DFT results

pristine (0001) facet of alpha-Al2O3, band of the C-H stretch of CH3 bonded to N (the higher in wavenumber of 2 such; 2 modes per cell) at the reacting site after the step SiMe2(NMe2)2 → SiMe2(NMe2)* + NMe2*, slab model with a cell area of 1.4 nm² | r2SCAN+rVV10 (remark: not checked against measurements; other bonds also changed, which the equation doesn't show; the product may have lower forms) | surface-normal component of the infrared intensity per cell 9.6 km/mol
HfC in Fm-3m, #225, vacancy-mediated Fe diffusion, Hf-site substitutional–vacancy pair, vacancy also on the Hf site | PBEsol on r2SCAN geometries | magnetic moment of Fe at the transition state 1.29 Bohr magnetons
wurtzite GaN in P63mc, Sc on Ga's site next to a vacancy of N, charge -1, spin 1, about Cs symmetry, nucleus: Ga with 4 N at 1.94 to 1.95 Å, 5.08 Å from the atom with the most spin | PBEsol on HSE06 geometries (remark: the ground state is unsure; the sign means little, as η is near 1) | ⁶⁹Ga quadrupolar coupling constant C_Q -1.80 MHz
4H-SiC in P63mc, B on Si's site next to Sc on Si's site, 4H polytype, charge -1, spin 1/2, on the hexagonal site of Si and the quasi-cubic site of Si, about Cs symmetry, nucleus: Sc with 5 C at 2.09 to 2.81 Å, part of the defect, 2.15 Å from the atom with the most spin | HSE06 hybrid DFT | Voronoi spin population of the atom 0.108 electrons | s-orbital spin population in the atom's PAW sphere 0.009 electrons | spin-up minus spin-down p occupation in the atom's PAW sphere 0.031 electrons | d-orbital spin population in the atom's PAW sphere 0.101 electrons
Si-Si cleavage reaction between F⁻(aq) and the SiF3-SiH2F cluster model of silicon, associative pathway, 3 additional explicit waters, etchant concentration 1 mol/L | LC-ωPBE-D3(BJ)/SMD//B3LYP-D4 (remark: this method missed its lab check) | Gibbs energy change from the separated reactants to the first intermediate (adduct) at 25 °C -31.1 kJ/mol | ΔG of TS2 vs. separated reactants (Si–O formation, 25 °C) -15.5 kJ/mol | G_rel of intermediate 2 (adduct, 25 °C, reference: reactants at infinite separation) -22.2 kJ/mol | G_rel of intermediate 3 (bond cleaved, new substituent on the central atom, 25 °C, zero at isolated reactants) 31.9 kJ/mol | Gibbs free energy change at 25 °C from the separated reactants to transition state 4 (in which 2 H transfers occur) 39.8 kJ/mol | product-complex free energy at 25 °C, referenced to the free reactants -139.5 kJ/mol
InSb:Mg (F-43m, N_Mg = 4.5×10²⁰ cm⁻³, 3.12% of In sites), ordered doping with neutral centers, lattice parameters constrained to undoped r2SCAN+rVV10 values, excluding spin-orbit coupling | TASK on r2SCAN geometries (remark: the same calculation in HSE06 missed its lab check) | optical bandgap increase with E_F lowered rigidly in the undoped host bands to give the same hole count 0.407 eV | hole optical mass from rigid-band filling of the pure host to the same carrier concentration 0.362 mₑ | unscreened plasma energy E_p for an equal density of holes in the frozen band structure of the undoped crystal 1.31 eV
pristine W(110), ordered monolayer of the carboxylic acid C12H24O3 (R-COOH → RCOO* + ½ H2, R = 11-hydroxyundecyl), 4.72 molecules per square nanometre, with 1 in the computational cell | r2SCAN+rVV10 on rev-vdW-DF2 geometries (remark: not checked against measurements; a carboxylate has bent over, and binds through its carbon too) | grafting energy per molecule from the vapour onto the ungrafted surface (favourable when negative) -3.31 eV
SiO2(101) (α-cristobalite, single SiOH: 4.9 nm⁻²), surface O atom (bonded to H and Si, and to Zr of the adsorbate; donating an H bond to O; 0.1 Å above the adsorbate-free surface's top heavy atom) beside the adsorbed product of the step O-Zr(NMe2)3* + O3 → O-Zr(NMe2)2(NMeCH2-OOOH)* (earlier: Zr(NMe2)4 binds at O-H and loses NMe2 as HNMe2), θ = 0.61 nm⁻² | r2SCAN ΔSCF on r2SCAN+rVV10 geometries (remark: its lab check passed, but had no case like this; the product may have lower forms) | O 1s BE (vs. E_vac of the adsorbate-free surface, one-point calibration to experiment) 538.50 eV | XPS chemical shift of O 1s from the substrate component 0.53 eV | ΔBE_initial(O 1s) vs. substrate peak 0.59 eV | final-state component of the O 1s CLS (referenced to the substrate line) -0.06 eV